Computed values

Cd5S3Se2 (space group Immm), neutral selenium vacancy, 30-atom host supercell; DFT (LDA); calculated energy gap between occupied and unoccupied states: 0.000 eV
Cs2SnZn2Te4 (space group P-1), neutral zinc vacancy, pure-element reservoirs, 27-atom supercell; PET-OMAD-S (machine-learned potential); formation energy: 1.06 eV
ThPd2Ge2, (100) slab, ca. 8 Å thick, outermost germanium exchanged for tin; DFT-r2SCAN; DOS near EF (about ±0.2 eV): 0.590 states/eV per atom
hexagonal La2O3 (space group P-3m1); HISS; me*: 0.97 mₑ
ZrW2Cr3N6 (space group P312); MS-PBEl (remark: doubtful); formation energy per atom: -0.37 eV atom⁻¹
Y2Pt3AlSi4 (space group P-4m2), neutral nitrogen in an interstitial position, 30-atom host supercell; DFT-r2SCAN; DOS near EF (about ±0.4 eV): 0.292 states/eV per atom
BaY2O4 (space group Fd-3m), neutral barium vacancy, 28-atom host supercell; DFT-HSE06; calculated maximum gap around the Fermi energy: 3.206 eV; calculated energy gap between occupied and unoccupied states: 1.407 eV; net magnetic moment of the simulation cell (spin only): 2 Bohr magnetons; maximum atom-resolved spin moment: 0.497 Bohr magnetons
cristobalite-type GeO2 (space group P41212), lead at the germanium position, 1 in every 8 substituted; N12 (remark: doubtful: it includes the strain energy of another functional's geometry); substitutional energy: 3.75 eV